compound & space group & system & functional & surface energy [J/m2] \\
\hline
hexagonal Ti$_2$Be$_3$Ge & P6$_3$/mmc & (20$\bar{2}$3)-oriented surface & r2SCAN & 2.2 \\